First-principles data

ScRhCoGe in F-43m, at 15 GPa / MS-B86bl / volume per atom 13.2 Å³ per atom
Ti₃GaC in Pm3̄m, no. 221, +3% (001) biaxial strain / PET-OMat-S (machine-learned potential) / volume per atom 15.1 Å³ per atom
Ir2RhCu21 in P2/m / HSE12 / volume per atom 12.3 Å³ per atom
La₃Pd₄Cu₄ in Immm, no. 71 / DFT (PBEsol) / volume per atom 18.8 Å³ per atom
Ba₄Zn₂N₂AsP in Pm, no. 6 / r2SCAN meta-GGA / volume per atom 25.6 Å³ per atom
CdSnO₂ in Pmn2₁, no. 31, uniaxial [010] strain of +1.5% / r2SCAN+rVV10 / volume per atom 15.6 Å³ per atom
TiCoCu in I4mm, no. 107, +1.6% (001) biaxial strain / r2SCAN meta-GGA / volume per atom 13.0 Å³ per atom
Mn2FePd9 in P-3m1 / HISS / volume per atom 15.1 Å³ per atom
Mn₁₃Co₂ in C2/m, no. 12, at 2.5 GPa / CHGNet 0.3.0 (machine-learned potential) / volume per atom 10.5 Å³ per atom
Ba6SnO8 in Fm-3m, +1.5% biaxial strain in the (001) plane / PET-MAD-S 1.6 (machine-learned potential) / volume per atom 21.2 Å³ per atom
In₆PBi₂Sb₃ in Cm, no. 8 / PET-MAD-S 1.6 (machine-learned potential) / volume per atom 34.3 Å³ per atom
W₃Ta₇ in C2/m, no. 12 / PET-MAD-S 1.6 (machine-learned potential) / volume per atom 17.3 Å³ per atom
InPbIO6 in P312 / DFT (PBEsol) / volume per atom 14.9 Å³ per atom
strontium orthostannate in P4₂/ncm, no. 138, +2.4% (001) biaxial strain / DFT (PBEsol) / volume per atom 15.3 Å³ per atom
Ba₂CuFeO₃S in P4/nmm, no. 129 / MACE-MPA-0 (machine-learned potential) / volume per atom 16.9 Å³ per atom
LiCd₂InSe₄ in I4̄2m, no. 121 / MS0 / volume per atom 27.6 Å³ per atom